Calculated properties

Compound & Symmetry & Functional & Result \\
\hline
tetragonal Pt$_{9}$V$_{2}$Ti & #123 & DFT-r2SCAN & average volume of titanium atoms by Bader partitioning 8.7 Å^3; average volume of vanadium atoms by Bader partitioning 9.3 Å^3; average volume of platinum atoms by Bader partitioning 16.9 Å^3 \\
V4OF11 & P1 & r²SCAN+U & average volume of vanadium atoms by Bader partitioning 7.5 Å^3; average volume of oxygen atoms by Bader partitioning 14.8 Å^3; average volume of fluorine atoms by Bader partitioning 14.0 Å^3 \\
trigonal Al$_{2}$V$_{3}$TiC$_{2}$ & #156 & DFT-r2SCAN & average volume of titanium atoms by Bader partitioning 9.8 Å^3; average volume of vanadium atoms by Bader partitioning 10.3 Å^3; average volume of aluminum atoms by Bader partitioning 17.9 Å^3; average volume of carbon atoms by Bader partitioning 10.9 Å^3 \\
layered RhLiO$_{2}$ & - & DFT-r2SCAN & average volume of lithium atoms by Bader partitioning 3.0 Å^3; average volume of rhodium atoms by Bader partitioning 11.7 Å^3; average volume of oxygen atoms by Bader partitioning 11.4 Å^3 \\
cubic potassium tetrathioantimonate & #217 & r²SCAN+rVV10 & average volume of potassium atoms by Bader partitioning 21.3 Å^3; average volume of antimony atoms by Bader partitioning 18.7 Å^3; average volume of sulfur atoms by Bader partitioning 35.4 Å^3 \\
Cm2Ti2O5S2 & I4/mmm & DFT-r2SCAN & mean Bader volume per curium atom 16.6 Å^3; average volume of titanium atoms by Bader partitioning 7.4 Å^3; average volume of oxygen atoms by Bader partitioning 14.5 Å^3; average volume of sulfur atoms by Bader partitioning 23.0 Å^3 \\
tetragonal ZnPtNiZr & #119 & DFT-r2SCAN & average volume of zirconium atoms by Bader partitioning 12.5 Å^3; average volume of nickel atoms by Bader partitioning 13.9 Å^3; average volume of platinum atoms by Bader partitioning 21.6 Å^3; average volume of zinc atoms by Bader partitioning 12.7 Å^3 \\
Ti3CoZn2 & P4/mmm & DFT-r2SCAN & average volume of titanium atoms by Bader partitioning 11.4 Å^3; average volume of cobalt atoms by Bader partitioning 17.3 Å^3; average volume of zinc atoms by Bader partitioning 18.6 Å^3 \\
tetragonal AlMnNi$_{2}$ & #123 & DFT-r2SCAN & average volume of nickel atoms by Bader partitioning 15.2 Å^3; average volume of manganese atoms by Bader partitioning 11.0 Å^3; average volume of aluminum atoms by Bader partitioning 6.5 Å^3 \\
trigonal Al$_{2}$SrBaSi$_{2}$ & #164 & DFT-r2SCAN & average volume of barium atoms by Bader partitioning 29.4 Å^3; average volume of strontium atoms by Bader partitioning 20.6 Å^3; average volume of aluminum atoms by Bader partitioning 15.2 Å^3; average volume of silicon atoms by Bader partitioning 39.0 Å^3 \\
Mn3FeP4 & Pm & DFT-r2SCAN & average volume of manganese atoms by Bader partitioning 9.4 Å^3; average volume of iron atoms by Bader partitioning 9.7 Å^3; average volume of phosphorus atoms by Bader partitioning 14.7 Å^3 \\
orthorhombic PbCs$_{2}$F$_{5}$ & #71 & DFT-r2SCAN & average volume of cesium atoms by Bader partitioning 37.7 Å^3; average volume of lead atoms by Bader partitioning 17.4 Å^3; average volume of fluorine atoms by Bader partitioning 18.4 Å^3 \\
orthorhombic AuRh$_{3}$La$_{4}$ & #25 & DFT-r2SCAN & average volume of lanthanum atoms by Bader partitioning 22.4 Å^3; average volume of rhodium atoms by Bader partitioning 26.1 Å^3; average volume of gold atoms by Bader partitioning 28.5 Å^3 \\
rhombohedral Sc$_{8}$PSe$_{3}$S$_{3}$ & #166 & DFT-r2SCAN & average volume of scandium atoms by Bader partitioning 13.2 Å^3; average volume of phosphorus atoms by Bader partitioning 26.4 Å^3; average volume of selenium atoms by Bader partitioning 29.6 Å^3; average volume of sulfur atoms by Bader partitioning 25.8 Å^3 \\
La5Ge4 & Pnma & DFT-r2SCAN & average volume of lanthanum atoms by Bader partitioning 24.9 Å^3; average volume of germanium atoms by Bader partitioning 34.0 Å^3 \\
orthorhombic Ag$_{2}$FeLa$_{5}$ & #55 & DFT-r2SCAN & average volume of lanthanum atoms by Bader partitioning 27.9 Å^3; average volume of iron atoms by Bader partitioning 27.4 Å^3; average volume of silver atoms by Bader partitioning 34.2 Å^3 \\